DFT results

DFT (PBEsol) gives NaZrS2 (R-3m) a density of states within about 0.2 eV of the Fermi energy of 0.381 states/eV per atom, a Fermi-surface average of v_F of 5.318 10⁵ m/s, a ħω_p (directional average) of 3.990 eV, a ħω_p,ab of 4.791 eV, an intraband plasma frequency ω_p (E ∥ c) of 1.358 eV and an orientationally averaged ρλ figure of merit of 17.95 10⁻¹⁶ Ω m².

r2SCAN+SOC predicts that ScIrFeGa (F-43m) has a density of states within about 0.2 eV of the Fermi energy of 1.494 states/eV per atom, a maximum local spin moment of 2.594 μ_B and a largest single-atom μ_orb (magnitude) of 0.201 μ_B.